First-principles data

crystal & symmetry & case & method & remark & result \\
\hline
NbSTe & R3m & sheet, 4 layers & LDA & - & density of states within about 0.2 eV of the Fermi level 1.009 states/eV per atom \\
HfZr2TiO8 & Fmm2 & Cl substituting for O (4-fold site), 1 in 16 & GGA-PBEsol & doubtful: it relaxed to a cell whose proportions differ from the given one's by over 8% & net spin moment of the cell 1 μB; largest spin moment on one atom 0.429 μB \\
RuNiGe₂ & Pmn2₁, no. 31 & (010) slab, 5.6 Å thick film & PET-OMat-S (machine-learned potential) & - & surface energy 1.97 J/m² \\
B20 AlPt & - & (001) slab, 9.7 Å thick film & revPBE & doubtful: it includes the strain energy of another functional's geometry & surface energy 1.41 J/m² \\
GaSe & - & sheet, under -1% of biaxial strain in its plane & GGA-PBEsol & - & calculated widest gap near the Fermi level 2.421 eV; calculated gap between filled and empty levels 2.421 eV \\
ordered Hf₀.₅Zr₀.₅O₂ & Pc, no. 7 & neutral O vacancy defect (site 2 of 4), calculated in a cell of 24 atoms & GGA-PBE & - & mean outward shift of the defect site's first shell of neighbours 0.002 Å; largest shift of a host atom 0.064 Å \\
C15 YIr2 & Fd-3m & Co substituting for Ir, 1 in 16 & GGA-PBE & - & density of states within about 0.4 eV of the Fermi level 0.761 states/eV per atom \\
Sc₂Ti₂O₇ & C2/m, no. 12 & - & RPBE & - & calculated band gap 3.77 eV \\
ZrSb & - & (001) slab, about 8 Å thick, with arsenic in place of the outermost antimony & r²SCAN & - & work function 3.73 eV \\
CoNi2Cu & Pmm2 & (110) surface, 8.0 Å film & GGA-PBEsol & - & surface energy 2.14 J/m² \\
ferroelectric lithium tantalate & R3c, no. 161 & (11-20) slab, 10.3 Å thick film & GGA-PBEsol & - & ionization potential 6.85 eV \\
ordered Zr₀.₅Ti₀.₅O₂ & I-4m2, no. 119 & (100) slab, 7.8 Å thick film & GGA-PBE & - & mean distance to the nearest neighbour 1.917 Å; distance between the film's outermost nuclei 6.622 Å; shortest distance between two atoms 1.781 Å \\